{"formula": "C9H9NO2", "sg": "P-1, no. 2", "xc": "r2SCAN+rVV10", "calculated band gap [eV]": 3.12}
{"formula": "Fe2Pd9Te", "sg": "P4/mmm", "xc": "HSE06", "calculated band gap [eV]": 0.00}